Calculated properties

CuAu-ordered GaAs0.5P0.5 was studied in r2SCAN meta-GGA, where its vibrational Helmholtz energy A_vib at 50 K equals 40 meV atom⁻¹, its vibrational Helmholtz energy A_vib at 100 K equals 37 meV atom⁻¹, its vibrational Helmholtz energy A_vib at 200 K equals 21 meV atom⁻¹, its vibrational Helmholtz energy A_vib at 298 K equals -4 meV atom⁻¹, its vibrational Helmholtz energy A_vib at 600 K equals -122 meV atom⁻¹ and its vibrational Helmholtz energy A_vib at 1000 K equals -338 meV atom⁻¹.
Au3SnP7 (space group P21/m) was studied in r2SCAN meta-GGA, where its vibrational Helmholtz energy A_vib at 50 K equals 43 meV atom⁻¹, its vibrational Helmholtz energy A_vib at 100 K equals 39 meV atom⁻¹, its vibrational Helmholtz energy A_vib at 200 K equals 21 meV atom⁻¹, its vibrational Helmholtz energy A_vib at 298 K equals -5 meV atom⁻¹, its vibrational Helmholtz energy A_vib at 600 K equals -127 meV atom⁻¹ and its vibrational Helmholtz energy A_vib at 1000 K equals -347 meV atom⁻¹.
iridium trifluoride (space group Fd-3m) was studied in r2SCAN meta-GGA, where its vibrational Helmholtz energy A_vib at 50 K equals 59 meV atom⁻¹, its vibrational Helmholtz energy A_vib at 100 K equals 57 meV atom⁻¹, its vibrational Helmholtz energy A_vib at 200 K equals 45 meV atom⁻¹, its vibrational Helmholtz energy A_vib at 298 K equals 25 meV atom⁻¹, its vibrational Helmholtz energy A_vib at 600 K equals -74 meV atom⁻¹ and its vibrational Helmholtz energy A_vib at 1000 K equals -260 meV atom⁻¹.
Within r2SCAN meta-GGA, YMgCu4 (space group F-43m) is found to have a vibrational Helmholtz energy A_vib at 50 K of 29 meV atom⁻¹, a vibrational Helmholtz energy A_vib at 100 K of 26 meV atom⁻¹, a vibrational Helmholtz energy A_vib at 200 K of 7 meV atom⁻¹, a vibrational Helmholtz energy A_vib at 298 K of -23 meV atom⁻¹, a vibrational Helmholtz energy A_vib at 600 K of -158 meV atom⁻¹ and a vibrational Helmholtz energy A_vib at 1000 K of -396 meV atom⁻¹.